DFT results

compound  symmetry  case  method  remark  result
WTiO4  Pnc2, #30  ε = -2.4% along [100], all other strain components zero  GGA-PBEsol  -  density of states within about 0.4 eV of the Fermi energy 0.610 states/eV per atom; energy relative to the unstrained structure 7.698 meV per atom; uniaxial stress (tension positive) -8.966 GPa
V5B2Si  I4/mcm  -1.2% uniaxial strain along [100]  WC  -  density of states within about 0.4 eV of the Fermi energy 0.470 states/eV per atom
TiPtSe2Te2  P3m1, #156  (0001) biaxial strain, ε = +1.5%  LDA  doubtful: the average over energy may be far from the value at the Fermi level itself, and can even change the other way  density of states within about 0.4 eV of the Fermi energy 0.424 states/eV per atom
HfZrTi2Si8  Cm, #8  (001) biaxial strain, ε = +1.6%  GGA-PBE  -  density of states within about 0.4 eV of the Fermi energy 0.298 states/eV per atom; energy relative to the unstrained structure 7.416 meV per atom; mean biaxial stress (tension positive) 4.691 GPa
HfTa2TiO8  Cmm2, #35  -  r²SCAN  -  density of states within about 0.4 eV of the Fermi energy 0.374 states/eV per atom; spin polarization ratio near the Fermi energy 47.58 %; max. atomic spin moment ms 0.696 Bohr magnetons
VNi3Si8  Cmmm, #65  -  GGA-PBE  -  density of states within about 0.4 eV of the Fermi energy 0.433 states/eV per atom
La3Ni4Si4  Immm, #71  -  r²SCAN  -  density of states within about 0.4 eV of the Fermi energy 0.725 states/eV per atom
Zr4Al2CN  P-3m1, #164  -  WC  -  density of states within about 0.4 eV of the Fermi energy 0.376 states/eV per atom
TiMo3S8  P-6m2, #187  (0001) biaxial strain, ε = -3%  rev-vdW-DF2  doubtful: the average over energy may be far from the value at the Fermi level itself, and can even change the other way  density of states within about 0.4 eV of the Fermi energy 0.147 states/eV per atom
CPb3  Pm  -  r2SCAN+rVV10  -  density of states within about 0.4 eV of the Fermi energy 0.352 states/eV per atom
PbGa4Te7  P-3m1, #164  -  LDA (VWN)  -  density of states within about 0.4 eV of the Fermi energy 0.434 states/eV per atom
Zr2WVO8  Cmmm, #65  -  r²SCAN  -  density of states within about 0.4 eV of the Fermi energy 0.292 states/eV per atom; spin polarization ratio near the Fermi energy 71.23 %; max. atomic spin moment ms 1.942 Bohr magnetons
Ir2CoAl3  C2/m, #12  -  r²SCAN  doubtful  density of states within about 0.4 eV of the Fermi energy 0.266 states/eV per atom; spin polarization ratio near the Fermi energy 46.70 %
Cd3Sn2MgO6  P4mm, #99  at 6 gigapascals  LDA  -  density of states within about 0.4 eV of the Fermi energy 0.075 states/eV per atom
NbMn2 Laves phase  -  ferromagnetically ordered  GGA-PBE  -  density of states within about 0.4 eV of the Fermi energy 1.468 states/eV per atom; spin polarization ratio near the Fermi energy 0.35 %; max. atomic spin moment ms 0.488 Bohr magnetons
MnFePtNi9  P4mm, #99  -  GGA-PBEsol  -  density of states within about 0.4 eV of the Fermi energy 1.159 states/eV per atom; spin polarization ratio near the Fermi energy -38.65 %; max. atomic spin moment ms 3.259 Bohr magnetons
NaYIr5Ag5  Cmm2, #35  at 3 gigapascals  PBE+rVV10L  -  density of states within about 0.4 eV of the Fermi energy 0.626 states/eV per atom
YInN2  P4/mmm, #123  -  GGA-PBE  doubtful  density of states within about 0.4 eV of the Fermi energy 0.050 states/eV per atom
HfCd2  P6_3/mmc, #194  +2% (0001) biaxial strain, out-of-plane dimension fixed  GGA-PBEsol  -  density of states within about 0.4 eV of the Fermi energy 0.970 states/eV per atom; energy relative to the unstrained structure 10.95 meV per atom; mean biaxial stress (tension positive) 4.349 GPa
TaNbC2  P-6, #174  at 2.5 gigapascals  r²SCAN  -  density of states within about 0.4 eV of the Fermi energy 0.464 states/eV per atom
TaP4  P4/mmm, #123  -  rev-vdW-DF2  doubtful  density of states within about 0.4 eV of the Fermi energy 0.355 states/eV per atom
Pt4S2SeTe5  P3m1, #156  -  rev-vdW-DF2  -  density of states within about 0.4 eV of the Fermi energy 0.511 states/eV per atom
W2MoSnS8  P-6m2  -  PBE+D3(BJ)  -  density of states within about 0.4 eV of the Fermi energy 0.079 states/eV per atom
Ag2CuSn  Pm, #6  uniaxial strain ε = -0.8% along [010]  GGA-PBEsol  -  density of states within about 0.4 eV of the Fermi energy 0.260 states/eV per atom